First-principles data

According to GGA-PBEsol, MgNa2SnSSe3 (Cm) has an elastic Debye temperature of 143.5 K.
According to PET-MAD-S 1.6 (machine-learned potential), Al6P5As (C222) has an elastic Debye temperature of 506.2 K.
At the Hartree-Fock level, K2MgZrS4 (P2/m) shows an elastic Debye temperature of 370.9 K.
At the SOGGA level, In3GaPSb3 (Pm) shows an elastic Debye temperature of 212.9 K.
According to GGA-PBEsol, IrCu (R-3m) has an elastic Debye temperature of 370.0 K.
At the GGA-PBEsol level, Be2SeTe (I-42d) shows an elastic Debye temperature of 381.4 K.
According to HSE06, Nb2RuAg (P4/mmm) has an elastic Debye temperature of 365.1 K.
At the HSE03 level, RbNa4AuP2 (R-3m) shows an elastic Debye temperature of 203.2 K.